According to r2SCAN, a pair made of interstitial N and a Si-on-Ga substitution (N(i)–Si(Ga)) in hexagonal GaN (charge +1, Cs symmetry, local vibrational mode: the 10th highest of 11, in a phonon gap) has a KE(defect Si)/KE(mode) of 0.42, a fractional contribution to the mode's kinetic energy from the larger contributor of 2 nitrogen atoms 1.78 Å from the defect's silicon of 0.09, a fractional contribution to the mode's kinetic energy from the smaller contributor of 2 nitrogen atoms 1.78 Å from the defect's silicon of 0.08, a mode kinetic energy fraction on the larger contributor of 2 nearby Ga atoms of 0.07, a normalised kinetic energy distribution (KED) weight of the Ga atom contributing less to the mode out of 2 nearby of 0.07 and a squared amplitude of the normalised mass-weighted eigenvector on one N atom at a distance of 1.76 Å from the defect Si of 0.04.

According to r2SCAN, a pair made of a F interstitial defect and a Mg-on-Si substitution (F(i)–Mg(Si)) in 4H-SiC (4H polytype, charge 0, Cs symmetry, local vibrational mode: the 3rd highest of 6, in a phonon gap) has a fractional contribution to the mode kinetic energy from a C neighbour 2.01 Å away from the Mg of the defect of 0.34, a fractional contribution to the mode kinetic energy from a C neighbour 2.02 Å away from the Mg of the defect of 0.25, a KE(defect Mg)/KE(mode) of 0.12, a squared amplitude of the normalised mass-weighted eigenvector on a Si atom 2.55 Å from the defect Mg, larger of 2 such values of 0.05 and a lesser of the fractional contributions to the mode kinetic energy from the 2 Si neighbours 2.55 Å away from the Mg of the defect of 0.04.